{"formula": "wurtzite Al0.67Sc0.33N(0001) film sandwiched between two Pt(111) electrodes under short-circuit boundary conditions", "case": "8 cation planes thick, ordered alloy with zigzag chains of the rarer cation, fcc Pt strained to fit the film, abrupt single-domain model, with 2/3 N added for each outermost cation at its top interface, polarized away from the top interface", "xc": "LDA on r2SCAN+rVV10 geometries", "remark": "the same calculation in HSE06 missed its lab check; an electrode reconstructed", "electron barrier (interface that the polarization points away from) [eV]": 1.94, "electron barrier (interface that the polarization points toward) [eV]": 1.75, "hole barrier (interface that the polarization points away from) [eV]": 0.79, "hole barrier (interface that the polarization points toward) [eV]": 0.98}
{"formula": "gas-phase dissociation VO(OiPr)3 → VO(OiPr)2 + OiPr", "xc": "ωB97M-V//ωB97X-D3(BJ)", "remark": "not checked against measurements", "bond dissociation energy at 0 K [eV]": 3.55}
{"formula": "NEt3 adsorbed on amorphous SiO2 with 4.1 OH per nm²", "case": "coverage 0.69 per nm², intact", "xc": "HSE06-D3//r2SCAN+rVV10", "remark": "the same calculation in r2SCAN+rVV10 missed its lab check; one small patch, and a learned potential made the glass; the surface is metastable, as it has a lower form; at best metastable, as a reacted form is lower in r2SCAN+rVV10", "adsorption energy (negative if bound) [eV]": -1.03}
{"formula": "amorphous InGaZnO4", "case": "Zn atom (bonded to 4 O; to 5 O without the defect; 3.06 Å from the defect) at an O vacancy (charge +2; the missing O was bonded to 2 In and 1 Ga; nearest metals Ga at 2.4 Å, In at 2.5 Å, In at 2.5 Å, Ga at 3.0 Å and Zn at 3.1 Å)", "xc": "LAK on r2SCAN geometries", "remark": "such values missed their lab check; a learned potential made the glass", "quadrupole coupling C_Q of ⁶⁷Zn [MHz]": 31.3}
{"formula": "MoNF3 adsorbed on the Mo/N-terminated (001) surface of β-Mo2N", "xc": "rev-vdW-DF2", "net Bader charge on the adsorbate [e]": -1.55, "work function change on adsorption (one adsorbate per 1.08 nm²) [eV]": 0.50, "highest harmonic wavenumber of the adsorbate [cm-1]": 832}
{"formula": "clean Ru(0001)", "case": "N atom (bonded to 2 C and Hf, and to Ru of the surface; one of 3 alike) of intact adsorbed HfCp(NMe2)3, at a coverage of 0.99/nm²", "xc": "RPBE ΔSCF on r2SCAN+rVV10 geometries", "remark": "its lab check passed, but had no case like this", "core-level N 1s binding energy (from the Fermi level, calibrated to one measured line) [eV]": 398.96}
{"formula": "ideal flat Sc-terminated ScSi(010) surface in the CrB-type phase, free of adsorbates", "case": "cleaved so that the top layer lies 0.58 Å above the next layer, (Si), 1×1 cell", "xc": "r²SCAN", "relaxation of the top interlayer spacing (negative if it contracts) [%]": -31.0}
{"formula": "B-Ta2O5", "sg": "#15", "case": "vanadium replacing tantalum", "xc": "r2SCAN with HSE06 band edges", "remark": "this method missed its lab check on levels", "zero phonon line (hole capture at charge -1) [eV]": 2.75, "relaxation energy (hole capture at charge -1) [eV]": 0.76, "mean phonon energy (hole capture at charge -1) [meV]": 82, "lower bound on the Huang Rhys factor (hole capture at charge -1)": 9.2, "classical barrier to nonradiative capture (hole capture at charge -1) [eV]": 1.31, "emission width at 300 K (hole capture at charge -1) [eV]": 0.61}